(100)-oriented Pt2NiCu3 surface (space group C2/m), 3.9 Å film / r2SCAN / average distance from each atom to its closest neighbor: 2.509 Å / film thickness measured between the outermost atomic centers: 2.481 Å / smallest interatomic separation: 2.479 Å
(101)-oriented Nb2Cu surface (space group I4/mcm), 3.8 Å film / r2SCAN / average distance from each atom to its closest neighbor: 2.499 Å / film thickness measured between the outermost atomic centers: 2.157 Å / smallest interatomic separation: 2.446 Å
BaNiGe (space group Cmce), (001) surface, 7.7 Å film / r2SCAN / average distance from each atom to its closest neighbor: 2.581 Å / film thickness measured between the outermost atomic centers: 6.572 Å / smallest interatomic separation: 2.201 Å
(100)-oriented Ge9C surface (space group Imm2), 3.8 Å film / r2SCAN / average distance from each atom to its closest neighbor: 2.205 Å / film thickness measured between the outermost atomic centers: 2.984 Å / smallest interatomic separation: 1.871 Å
Hf2TiSe4Te2 (space group C2/m), 2D sheet, 2 layers / r2SCAN+D3(BJ) / average distance from each atom to its closest neighbor: 2.658 Å / thickness d from the bottommost to the topmost atom: 10.12 Å / average spacing between neighboring layers: 6.474 Å
RbCrCl3 (space group C2/c), (100) surface, 12.0 Å film / HSE06 (remark: not the ground state) / average distance from each atom to its closest neighbor: 2.582 Å / film thickness measured between the outermost atomic centers: 10.24 Å / smallest interatomic separation: 2.379 Å
(11-20)-oriented Ir3Co surface (space group R-3m), 5.4 Å film / PBEsol / average distance from each atom to its closest neighbor: 2.456 Å / film thickness measured between the outermost atomic centers: 3.782 Å / smallest interatomic separation: 2.413 Å
CaRuAsF (space group P4/nmm), (101) surface, 10.8 Å film / r2SCAN / average distance from each atom to its closest neighbor: 2.363 Å / film thickness measured between the outermost atomic centers: 10.27 Å / smallest interatomic separation: 2.302 Å
Fe4Pt5 (space group I4/mmm), (110) surface, 5.7 Å film / r2SCAN / average distance from each atom to its closest neighbor: 2.638 Å / film thickness measured between the outermost atomic centers: 3.909 Å / smallest interatomic separation: 2.604 Å
Sr2O5I (space group C2), (100) surface, 13.6 Å film / r2SCAN / average distance from each atom to its closest neighbor: 2.036 Å / film thickness measured between the outermost atomic centers: 12.43 Å / smallest interatomic separation: 1.836 Å
(11-20)-oriented Y2SnN surface (space group R-3m), 7.0 Å film / r2SCAN / average distance from each atom to its closest neighbor: 2.475 Å / film thickness measured between the outermost atomic centers: 5.717 Å / smallest interatomic separation: 2.237 Å
W2Ga2Al7, (010) film, about 12 Å thick (on the ordered crystal's own axes), with Cd for the outermost Ga / PBEsol / average distance from each atom to its closest neighbor: 2.614 Å / thickness d from the bottommost to the topmost atom: 12.20 Å / nearest-neighbor distance between a substituted site and the rest of the film: 2.822 Å
(10-10)-oriented Zr3RuRh2 surface (space group P-3m1), 8.0 Å film / r2SCAN / average distance from each atom to its closest neighbor: 2.678 Å / film thickness measured between the outermost atomic centers: 6.548 Å / smallest interatomic separation: 2.597 Å
Co2Si3, slab cut parallel to the (0001) plane, about 9 Å thick, with Ge for the outermost Si / PBEsol / average distance from each atom to its closest neighbor: 2.308 Å / thickness d from the bottommost to the topmost atom: 8.263 Å / nearest-neighbor distance between a substituted site and the rest of the film: 2.480 Å
(10-10)-oriented Nb2RhAl3 surface (space group P63/mmc), 13.5 Å film / r2SCAN / average distance from each atom to its closest neighbor: 2.600 Å / film thickness measured between the outermost atomic centers: 12.15 Å / smallest interatomic separation: 2.463 Å
(001)-oriented TiNb4C4 surface (space group I4/m), 6.7 Å film / r2SCAN / average distance from each atom to its closest neighbor: 2.124 Å / film thickness measured between the outermost atomic centers: 4.638 Å / smallest interatomic separation: 2.100 Å
Mg5Sb (space group Cmmm), (100) surface, 11.1 Å film / r2SCAN / average distance from each atom to its closest neighbor: 3.123 Å / film thickness measured between the outermost atomic centers: 9.251 Å / smallest interatomic separation: 3.067 Å
(100)-oriented MgAgCu2 surface (space group I-4m2), 5.8 Å film / r2SCAN / average distance from each atom to its closest neighbor: 2.646 Å / film thickness measured between the outermost atomic centers: 4.146 Å / smallest interatomic separation: 2.594 Å
Ti2Te2P (space group R-3m), sheet, 2 layers / r2SCAN+D3(BJ) / average distance from each atom to its closest neighbor: 2.592 Å / thickness d from the bottommost to the topmost atom: 15.91 Å / average spacing between neighboring layers: 9.631 Å
CsMnVCl6 (space group P312), (11-20) surface, 9.5 Å film / r2SCAN / average distance from each atom to its closest neighbor: 2.465 Å / film thickness measured between the outermost atomic centers: 9.681 Å / smallest interatomic separation: 2.200 Å
(10-10)-oriented SrNiCu2 surface (space group R-3m), 5.9 Å film / r2SCAN / average distance from each atom to its closest neighbor: 2.489 Å / film thickness measured between the outermost atomic centers: 4.623 Å / smallest interatomic separation: 2.276 Å
Li2TlCl3, (010) film, about 8 Å thick (on the ordered crystal's own axes), with Rb for the outermost Tl / PBEsol / average distance from each atom to its closest neighbor: 2.514 Å / thickness d from the bottommost to the topmost atom: 5.410 Å / nearest-neighbor distance between a substituted site and the rest of the film: 3.250 Å
(100)-oriented PbBiO2F surface (space group P21/m), 12.3 Å film / HSE06 / average distance from each atom to its closest neighbor: 2.245 Å / film thickness measured between the outermost atomic centers: 10.61 Å / smallest interatomic separation: 2.186 Å
(010)-oriented W4Mo2C3 surface (space group Cm), 18.0 Å film / r2SCAN / average distance from each atom to its closest neighbor: 2.084 Å / film thickness measured between the outermost atomic centers: 16.61 Å / smallest interatomic separation: 1.992 Å
Ca2Pd6Sn (space group P-3m1), (0001) surface, 11.9 Å film / r2SCAN / average distance from each atom to its closest neighbor: 2.679 Å / film thickness measured between the outermost atomic centers: 9.841 Å / smallest interatomic separation: 2.569 Å
(11-20)-oriented Cu7Al surface (space group R-3m), 3.9 Å film / r2SCAN / average distance from each atom to its closest neighbor: 2.440 Å / film thickness measured between the outermost atomic centers: 3.079 Å / smallest interatomic separation: 2.361 Å
(10-11)-oriented Ba2Pt2Al surface (space group R-3m), 15.0 Å film / r2SCAN (remark: doubtful: the cells may differ in a second way, such as a distortion that only some of them made, so their differences needn't come from the stated change) / average distance from each atom to its closest neighbor: 2.761 Å / film thickness measured between the outermost atomic centers: 13.47 Å
(100)-oriented EuZn2Sn2 surface (space group P4/nmm), 9.1 Å film / PBEsol / average distance from each atom to its closest neighbor: 2.796 Å / film thickness measured between the outermost atomic centers: 7.309 Å / smallest interatomic separation: 2.601 Å
InGaNAs (space group R3m), (11-20) surface, 7.4 Å film / r2SCAN / average distance from each atom to its closest neighbor: 2.117 Å / film thickness measured between the outermost atomic centers: 7.165 Å / smallest interatomic separation: 1.863 Å
(11-20)-oriented TiTaCN surface (space group R3m), 7.7 Å film / r2SCAN / average distance from each atom to its closest neighbor: 2.075 Å / film thickness measured between the outermost atomic centers: 6.230 Å / smallest interatomic separation: 2.008 Å
(010)-oriented Ba4Sr2Ca3 surface (space group C2/m), 4.7 Å film / r2SCAN / average distance from each atom to its closest neighbor: 4.188 Å / film thickness measured between the outermost atomic centers: 3.500 Å / smallest interatomic separation: 4.134 Å
(100)-oriented LiSrBi surface (space group Pnma), 12.1 Å film / HSE06 / average distance from each atom to its closest neighbor: 2.986 Å / film thickness measured between the outermost atomic centers: 14.24 Å / smallest interatomic separation: 2.733 Å